Simulation summary

We ran DFT-r2SCAN on monoclinic AlPt2Sc2 [C2/c] and found that its interband ε2 (3 eV) is 11 and its interband ε2 (5 eV) is 9.1. When triclinic C12H21ClO3Sn2 [P-1] is calculated with r2SCAN+rVV10, the electrons per atom (filled shells, Sn 5s) is 1.0, the band centre from the valence band top (filled shells, Sn 5s) is -6.07 eV, the electrons per atom (filled shells, Sn 5p) is 1.3, the band centre from the valence band top (filled shells, Sn 5p) is -3.38 eV, the electrons per atom (filled shells, H 1s) is 0.7 and the band centre from the valence band top (filled shells, H 1s) is -5.28 eV. When MgZn2-type Al2Ca is calculated with DFT-r2SCAN, the field gradient Vzz (Ca) is 0.09 ×10²¹ V/m², the field gradient's asymmetry (Ca) is 0.00, the quadrupole coupling size (Ca) is 0.089 MHz and the highest NQR line (Ca) is 0.019 MHz. When the 99Ru Mössbauer spectrum of ScVRu2 [Fm-3m] is calculated with DFT-r2SCAN, the isomer shift against Ru metal (Ru) is -0.02 mm/s and the quadrupole coupling (Ru) is 0.00 mm/s. We ran DFT-r2SCAN on monoclinic InLi4O6Sb [C2] and found that its mean electron effective mass is 0.47 electron masses. We ran DFT-r2SCAN on cubic Au3Cs4 [I-43d] and found that its wavelength (dip in reflectance) is 650 nm and its reflectance (dip in reflectance) is 2 %. We ran r2SCAN+rVV10 shifted to the HSE06 gap on rhombohedral Bi2Se4Sn [R-3m] and found that its theoretical onset above band gap is 0.40 eV, its onset of direct absorption at 10 per μm is 1.46 eV, its direct absorption at 589 nm is 43 per μm and its efficiency of an ideal solar cell 0.5 μm thick by direct absorption is 19.4 %. We ran r2SCAN shifted to the HSE06 gap on rhombohedral CsF6N [R-3m] and found that its refractive index at long wavelengths is 1.52, its electronic permittivity is 2.32, its refractive index at 589 nm is 1.54, its birefringence at long wavelengths is 0.007, its birefringence at 589 nm is 0.009 and its Abbe number is 52. We ran DFT-r2SCAN on tetragonal Cd2OS [I-42d] and found that its bulk over shear modulus is 4.93, its longitudinal sound speed is 4.30 km/s, its transverse sound speed is 1.72 km/s, its mean sound speed is 1.94 km/s, its Debye temperature is 212 K and its minimum lattice thermal conductivity is 0.58 W/(m K). We ran DFT-r2SCAN on Ba2AuAl2 [C2/c] and found that its unscreened plasma energy of free electrons is 2.26 eV, its least unscreened plasma energy over polarisations is 1.67 eV, its lowest plasmon is 9.31 eV, its plasmonic quality −ε1/ε2 at 633 nm is 0.01, its sunlight absorbed by an opaque piece is 49 % and its daylight through a 10 nm film is 30 %. When rhombohedral F2MnSb [R-3m] is calculated with r2SCAN+U+rVV10, the absorption of a small sphere in water (400 to 700 nm) is 15 μm²/μm³ and the absorption of a small sphere in water (700 to 1350 nm) is 0.49 μm²/μm³. We ran DFT-r2SCAN on monoclinic O6Se2SrZn [P21/c] and found that its r2SCAN gap without the coupling is 4.88 eV.